With rev-vdW-DF2, we obtain for the band of the torsion of CH3 bonded to C (one mode per cell) at the reacting site after the step O-HfCl3* + tBuOH → O-HfCl2(OtBu)* + HCl (earlier: HfCl4 binds at O-H and loses Cl as HCl) on hydroxylated α-cristobalite SiO2(101) (single silanols, 4.9 OH/nm²) (cell area 1.6 nm²) (remark: such values missed their lab check in r2SCAN+rVV10; the product may have lower forms) a wave number (harmonic) of 277 cm-1.

Calculations on the reaction Rh(CH2CHCHCH2)(Cp)* → Rh(cyclo[CCHCHCHCH])(CH2CHCHCH2)* + H* on Rh(211) precovered with 7.9 NH per nm² (surface cell area 1.78 nm²) with r2SCAN+rVV10//rev-vdW-DF2 (remark: the same calculation in rev-vdW-DF2 missed its lab check on clean surfaces' barriers; the slab's lower magnetic state isn't used) yield a forward activation barrier from the adsorbed reactant of 0.46 eV and an energy of the activated complex relative to the reactant in the gas phase of -0.73 eV.

Calculations on the complex formed by a scandium-on-gallium substitution and fluorine in an interstitial position (Sc_{Ga}–F_{i}) in hexagonal gallium nitride (total magnetization (μB): 0 for q = +1, 1 for q = 0) with r²SCAN (remark: the same atoms are lower as another defect; one charge is never the lowest (negative U); one vibration describes it poorly; one charge would lose its carrier to a band; from an extrapolated curve; such values missed their lab check) yield a Huang–Rhys factor for lattice relaxation after the charge-state change 0 → +1, evaluated in charge state +1 of 45 and a Huang–Rhys factor for lattice relaxation after the charge-state change +1 → 0, evaluated in charge state 0 of 100.

With PBEsol with a finer k-mesh on r2SCAN+rVV10 geometries, we obtain for a shorted capacitor of polar (Pca21) Hf0.5Zr0.5O2 (001) between Ti-ended TiN(111) electrodes (8 cation planes thick, ordered alloy, rock-salt TiN strained to fit the film, single domain, polarization counted from cubic fluorite, with Si in place of all the outermost cations at its top interface, polarized toward the top interface) (remark: the same calculation in HSE06 missed its lab check; an interface reacted) an electron barrier height for polarization directed away from the interface of 0.70 eV, a Φ_n (P pointing toward the interface) of 0.32 eV, a hole Schottky barrier height with polarization pointing away from the interface of 3.31 eV and a hole Schottky barrier height with polarization pointing toward the interface of 3.70 eV.